LAK on r2SCAN geometries predicts that an O atom (neighbours Ga at 1.83 Å (which has 4 O), Ga at 1.87 Å (3 O), In at 2.34 Å (5 O); 2.72 Å from the defect) at an O vacancy (charge +1; the missing O was bonded to 2 Ga and 1 Zn; nearest metals Ga at 1.8 Å, Zn at 2.1 Å, Ga at 2.7 Å, Zn at 3.1 Å and Zn at 3.6 Å) in InGaZnO4 in a low-density amorphous state at 5.24 g/cm³ (remark: not checked against measurements; a learned potential made the glass; this form is never the stable one in HSE06) has a ¹⁷O Fermi contact term of -71.0 MHz, a principal ¹⁷O HFCC (smallest in magnitude) of -62.3 MHz, a principal ¹⁷O HFCC (middle in magnitude) of -62.4 MHz and a largest-magnitude principal component of the oxygen-17 hyperfine interaction of -88.4 MHz.